Computed values

When the (100) facet of ZrTiN2 (C2/m, monoclinic) (20.0 Å slab) is calculated with DFT (PBE), the surface energy per unit area is 1.3 J m-2.
When the (110) facet of SrPdCdGa2 (P4/nmm, tetragonal) (8.8 Å slab) is calculated with PET-OMAD-S (machine-learned potential), the surface energy per unit area is 0.8 J m-2.
When the (100) facet of rutile (TiO2) (11.6 Å slab) is calculated with DFT-LDA (remark: doubtful: it includes the strain energy of another functional's geometry), the surface energy per unit area is 1.1 J m-2. As measured, TiO2 (rutile, P42/mnm) has a mean surface energy of 2.2 J/m² (surface enthalpy).
When the (010) facet of HfZrO4 (Cmmm, orthorhombic) (13.8 Å slab) is calculated with DFT (PBE), the surface energy per unit area is 0.9 J m-2.
We ran PET-OMat-S (machine-learned potential) on the (100) surface of Ti4CN (I-4m2) (4.2 Å film) and found that its surface energy per unit area is 1.8 J m-2.
We ran DFT-LDA on the (11-20) facet of VBC (P-6m2, hexagonal) (5.5 Å slab) and found that its surface energy per unit area is 2.1 J m-2.
We ran PBE+D3(BJ) on the (001) facet of Li2AgSn2 (I41/amd, tetragonal) (14.9 Å slab) (remark: doubtful: it includes the strain energy of another functional's geometry) and found that its surface energy per unit area is 1.3 J m-2.
We ran r2SCAN meta-GGA on the (100) facet of Co2ZrSi2 (I4/mmm, tetragonal) (3.7 Å slab) (remark: doubtful: it includes the strain energy of another functional's geometry) and found that its surface energy per unit area is 2.6 J m-2.
We ran MEAM (force field) on the (110) facet of Fe2CoMn (P4/mmm, tetragonal) (3.9 Å slab) and found that its surface energy per unit area is 2.0 J m-2.
When the (001) surface of Fe (Fm-3m) (8.5 Å film) is calculated with DFT (PBEsol) (remark: doubtful), the surface energy per unit area is 3.9 J m-2. As measured, Fe (phase not stated) has a mean surface energy of 2.1 J/m² (generally measured just below melting point).
When the (10-10) facet of Zr3Te2S (R32, rhombohedral) (9.2 Å slab) is calculated with DFT (PBEsol) (remark: doubtful: it includes the strain energy of another functional's geometry), the surface energy per unit area is 1.2 J m-2.
When the (110) surface of zinc-blende AlP (F-43m) (5.8 Å film) is calculated with PW91 (remark: doubtful: it includes the strain energy of another functional's geometry), the surface energy per unit area is 1.0 J m-2.
We ran DFT (PBE) on the (010) surface of AgCuS2 (P21/c) (9.5 Å film) and found that its surface energy per unit area is 0.8 J m-2.
We ran DFT (PBEsol) on the (11-20) facet of CuCrS2 (R3m, rhombohedral) (6.9 Å slab) and found that its surface energy per unit area is 0.7 J m-2.
We ran DFT (PBE) on the (110) facet of Cu2InAl3 (Fmm2, orthorhombic) (4.4 Å slab) and found that its surface energy per unit area is 0.9 J m-2.
When the (010) facet of VMoGe4 (P21/m, monoclinic) (6.9 Å slab) is calculated with PET-OMat-S (machine-learned potential), the surface energy per unit area is 1.5 J m-2.
When the (110) facet of MnCoPtNi (Pmm2, orthorhombic) (4.3 Å slab) is calculated with SevenNet-0 (machine-learned potential), the surface energy per unit area is 1.3 J m-2.
When the (010) facet of Nb4CN (P21/m, monoclinic) (4.7 Å slab) is calculated with DFT (PBEsol), the surface energy per unit area is 3.1 J m-2.
We ran MACE-MPA-0 (machine-learned potential) on the (110) surface of Zn3SO2 (Cmc21) (5.1 Å film) and found that its surface energy per unit area is 0.5 J m-2.
We ran r2SCAN meta-GGA on the (100) facet of LaIrGe3 (I4mm, tetragonal) (8.9 Å slab) (remark: doubtful: it includes the strain energy of another functional's geometry) and found that its surface energy per unit area is 1.1 J m-2.
When the (11-20) facet of InGa4Sb5 (R3m, rhombohedral) (6.6 Å slab) is calculated with PET-OMat-S (machine-learned potential), the surface energy per unit area is 0.4 J m-2.
When the (001) facet of W4GaS8 (F-43m, cubic) (9.8 Å slab) is calculated with PET-MAD-S 1.6 (machine-learned potential), the surface energy per unit area is 0.5 J m-2.
We ran DFT (PBE) on the (001) surface of reidite (ZrSiO4) (I41/a) (7.8 Å film) (remark: doubtful: it includes the strain energy of another functional's geometry) and found that its surface energy per unit area is 0.9 J m-2.
We ran PBE+D3 on the (11-20) facet of CuPt-ordered GaAlAs2 (8.1 Å slab) (remark: doubtful: it includes the strain energy of another functional's geometry) and found that its surface energy per unit area is 0.8 J m-2.